Simulation summary

## (111)-oriented aluminum with 10.9 × 10¹⁴ chlorine atoms/cm² added to its bare surface, recoil ejection of AlCl2 from the surface, kick along the outward normal to the group AlCl2 as a whole, which has 2 Al-Cl bonds to the surface and whose Al lies 1.96 Å below the highest atom, 0.83 nm² cell at 0 K, one trajectory after a recoil of 3.154 eV
r2SCAN molecular dynamics results
potential energy change ΔV at 22.43 fs along the trajectory: 0.54 eV
potential energy change ΔV at 47.59 fs along the trajectory: 1.07 eV
potential energy change ΔV at 89.82 fs along the trajectory: 1.39 eV
potential energy change ΔV at 179.43 fs along the trajectory: 1.65 eV
potential energy change ΔV at 315.78 fs along the trajectory: 1.99 eV
potential energy change ΔV at 494.98 fs along the trajectory: 2.20 eV

## initially bare TiN(100), after adding 8.4 Cl per nm², one impact of a neutral 50 eV Ar atom, incident along the normal, aimed at a point 0.1 Å from the highest atom, which is Cl, on a line that passes 0.10 Å from Cl 2.2 Å above the top and 0.10 Å from Ti at the top, slab at 0 K, depths below the host's highest atom, negative above it
r2SCAN molecular dynamics results
remark: one trajectory, not a mean
potential energy change ΔV at 45.4 fs along the trajectory: 26.75 eV
potential energy change ΔV at 70 fs along the trajectory: 30.41 eV
potential energy change ΔV at 94.6 fs along the trajectory: 31.37 eV
potential energy change ΔV at 119.5 fs along the trajectory: 28.68 eV
potential energy change ΔV at 164 fs along the trajectory: 26.70 eV
potential energy change ΔV at 186.5 fs along the trajectory: 26.81 eV

## (2×1)-reconstructed silicon (100) surface with one bromine atom bonded to each dimer atom, one impact of a neutral 5 eV F atom, incident along the normal, on a line that passes 0.93 Å from Br 2.1 Å above the top and 0.70 Å from Si at the top, slab at 0 K, depths below the host's highest atom, negative above it
r2SCAN molecular dynamics results
remark: one trajectory, not a mean
potential energy change ΔV at 48.7 fs along the trajectory: -0.60 eV
potential energy change ΔV at 58.9 fs along the trajectory: -0.49 eV
potential energy change ΔV at 79.7 fs along the trajectory: 0.33 eV
potential energy change ΔV at 96.3 fs along the trajectory: 1.03 eV
potential energy change ΔV at 110.6 fs along the trajectory: 0.35 eV
potential energy change ΔV at 138.8 fs along the trajectory: 1.08 eV

## a-Si3N4 with F and NH after structural rearrangement, one impact of a neutral 50 eV Ar atom, incident at 55° from the normal, on a line that passes 0.90 Å from H 0.7 Å above the top and 0.89 Å from N at the top, slab at 0 K, depths below the host's highest atom, negative above it
r2SCAN molecular dynamics results
remark: one trajectory, not a mean; a learned potential made the glass
potential energy change ΔV at 22.6 fs along the trajectory: 14.90 eV
potential energy change ΔV at 28.7 fs along the trajectory: 13.38 eV
potential energy change ΔV at 63.4 fs along the trajectory: 25.44 eV
potential energy change ΔV at 100.7 fs along the trajectory: 25.18 eV
potential energy change ΔV at 131.2 fs along the trajectory: 24.27 eV
potential energy change ΔV at 173.2 fs along the trajectory: 21.67 eV

## Ge(100)-(2×1), with one Cl on each dimer atom, one impact of a neutral 25 eV Ar atom, incident along the normal, on a line that passes 0.71 Å from Ge 2.6 Å below the top and 1.29 Å from Ge 4.0 Å below the top, slab at 0 K, depths below the host's highest atom, negative above it
r2SCAN molecular dynamics results
remark: one trajectory, not a mean
potential energy change ΔV at 1.2 fs along the trajectory: -0.03 eV
potential energy change ΔV at 7.1 fs along the trajectory: 0.04 eV
potential energy change ΔV at 13 fs along the trajectory: 0.43 eV
potential energy change ΔV at 19 fs along the trajectory: 1.41 eV
potential energy change ΔV at 25.2 fs along the trajectory: 2.19 eV
potential energy change ΔV at 31.4 fs along the trajectory: 1.61 eV

## α-quartz SiO2(0001) with 9.7 geminal silanols per nm², after adding 2.8 HCl per nm², one impact of a neutral 50 eV Ar atom, incident along the normal, on a line that passes 1.88 Å from Cl 2.1 Å above the top and 0.48 Å from H 0.6 Å above the top, slab at 0 K, depths below the host's highest atom, negative above it
r2SCAN molecular dynamics results
remark: the total energy wasn't well conserved; one trajectory, not a mean
potential energy change ΔV at 0.8 fs along the trajectory: -0.01 eV
potential energy change ΔV at 5 fs along the trajectory: 0.03 eV
potential energy change ΔV at 9.2 fs along the trajectory: 0.40 eV
potential energy change ΔV at 13.4 fs along the trajectory: 1.80 eV
potential energy change ΔV at 17.6 fs along the trajectory: 4.05 eV
potential energy change ΔV at 22 fs along the trajectory: 5.03 eV

## bare W(100), one impact of a neutral 8 eV He atom, incident along the normal, on a line that passes 1.87 Å from W at the top and 0.60 Å from W 1.5 Å below the top, slab at 0 K, depths below the host's highest atom, negative above it
r2SCAN molecular dynamics results
remark: one trajectory, not a mean
potential energy change ΔV at 0.7 fs along the trajectory: 0.07 eV
potential energy change ΔV at 4 fs along the trajectory: 0.25 eV
potential energy change ΔV at 7.4 fs along the trajectory: 0.68 eV
potential energy change ΔV at 10.9 fs along the trajectory: 1.57 eV
potential energy change ΔV at 14.8 fs along the trajectory: 3.15 eV
potential energy change ΔV at 20.7 fs along the trajectory: 6.48 eV

## fluorinated (-111) surface of monoclinic HfO2 with 18.3 fluorine atoms per square nanometer, one impact of a neutral 50 eV Ar atom, incident along the normal, aimed at a point 0.1 Å from the middle of the widest gap between the top atoms, on a line that passes 1.73 Å from F 1.0 Å above the top and 1.85 Å from F 0.3 Å above the top, slab at 0 K, depths below the host's highest atom, negative above it
r2SCAN molecular dynamics results
remark: the total energy wasn't well conserved; one trajectory, not a mean
potential energy change ΔV at 530.7 fs along the trajectory: 10.69 eV

## (110)-oriented molybdenum with 3.6 × 10¹⁴ hydrogen atoms/cm² added to its bare surface, recoil ejection of MoH from the surface, kick along the outward normal to the group MoH as a whole with ligands that it shared with its neighbours, which has 10 Mo-Mo and 2 H-Mo bonds to the surface and whose Mo lies 1.07 Å below the highest atom, 0.84 nm² cell at 0 K, one trajectory after a recoil of 8.011 eV
r2SCAN molecular dynamics results
potential energy change ΔV at 13.99 fs along the trajectory: 0.95 eV
potential energy change ΔV at 27.19 fs along the trajectory: 2.12 eV
potential energy change ΔV at 42.59 fs along the trajectory: 3.29 eV
potential energy change ΔV at 62.39 fs along the trajectory: 4.58 eV
potential energy change ΔV at 82.19 fs along the trajectory: 5.58 eV
potential energy change ΔV at 108.59 fs along the trajectory: 6.51 eV

## pristine ruthenium (0001) surface, one impact of a neutral 25 eV Kr atom, incident along the normal, on a line that passes 0.77 Å from Ru at the top and 1.30 Å from Ru 2.0 Å below the top, slab at 0 K, depths below the host's highest atom, negative above it
r2SCAN molecular dynamics results
remark: one trajectory, not a mean
potential energy change ΔV at 53.8 fs along the trajectory: 9.91 eV
potential energy change ΔV at 78 fs along the trajectory: 10.00 eV
potential energy change ΔV at 97.4 fs along the trajectory: 12.70 eV
potential energy change ΔV at 117.1 fs along the trajectory: 14.25 eV
potential energy change ΔV at 155.4 fs along the trajectory: 13.41 eV
potential energy change ΔV at 174.5 fs along the trajectory: 12.34 eV